1. tetragonal Ag3CuAl2(110) surface (P4mm), 6.4 Å film: r2SCAN surface energy 1.1 J/m²
2. hexagonal CaYPt4In2(11-20) surface (P-6m2), 9.1 Å film: PET-OMat-S (machine-learned potential) surface energy 1.0 J/m²
3. Hf4In2BN (P-3m1), (10-10) surface, 11.5 Å film: PBEsol surface energy 2.4 J/m²
4. scheelite LuNbO4 (I41/a), (001) surface, 10.7 Å film: r2SCAN surface energy 1.0 J/m²
5. tetragonal ordered Ta0.125Nb0.875(100) surface (I4/mmm), 9.2 Å film: PBEsol surface energy 2.3 J/m²
6. rhombohedral CaZnAsH(11-20) surface (R-3m), 4.1 Å film: HISS (remark: doubtful: it includes the strain energy of another functional's geometry) surface energy 0.6 J/m²
7. cubic TaCo2In(110) surface (Fm-3m), 4.3 Å film: PBEsol surface energy 1.9 J/m²
8. trigonal La3As2S(11-20) surface (P-3m1), 12.8 Å film: PBEsol surface energy 1.2 J/m²
9. t-sodium thioantimonate(100) surface, 10.6 Å film: MACE-MPA-0 (machine-learned potential) surface energy 0.2 J/m²
10. orthorhombic SrNi2ZnF8(010) surface (Cmmm), 10.5 Å film: PET-OMat-S (machine-learned potential) surface energy 0.4 J/m²
11. Pt4Ni5 (I4/mmm), (100) surface, 11.7 Å film: SevenNet-0 (machine-learned potential) surface energy 2.0 J/m²
12. Ni5Ga2Sb (I4/mmm), (100) surface, 7.5 Å film: PBEsol surface energy 1.6 J/m²